Computed values

r2SCAN meta-GGA predicts that MgZr$_4$O$_9$ [C2/m, monoclinic] has a shear modulus G of 75 GPa and an E-modulus of 197 GPa.
r2SCAN meta-GGA gives Pt$_2$As [P$\bar{6}$2m, hexagonal] a formation energy of -0.07 eV/atom.
r²SCAN+rVV10 gives Sr$_2$Ca$_2$GeTe$_2$ (3 1 1) [Fdd2, orthorhombic] (remark: may be polar) a surface energy of 0.69 J/m^2.
r2SCAN meta-GGA predicts that CsCl-type LiAu [Pm-3m] has a calculated density of 11.44 g/cm3, an E$_{hull}$ (compound itself excluded from the hull) of -32 meV/atom, an E$_{coh}$ per atom of 3.03 eV/atom and an electronic density of states at the Fermi level N(E$_F$) of 0.22 per eV per atom.
r2SCAN meta-GGA predicts that W$_4$CoNiB$_4$ [Pmmm, orthorhombic] has a K$_0$ of 353 GPa.
G₀W₀@r²SCAN gives K$_2$MoO$_4$ [C2/m, monoclinic] a smallest direct energy gap from single-shot GW with r²SCAN orbitals and eigenvalues of 7.63 eV and a ΔE$_g$ (direct minus fundamental, G0W0 from r²SCAN) of 0.21 eV.
rev-vdW-DF2 predicts that AuGa$_6$Br$_6$Cl$_5$ [P1, triclinic] has a volume of 28.8 A^3/atom.
HSE06 hybrid DFT predicts that K$_2$HgSiTe$_4$ [I$\bar{4}$2m, tetragonal] has a calculated direct band gap of 1.48 eV and a calculated band gap in the presence of spin-orbit coupling of 1.23 eV.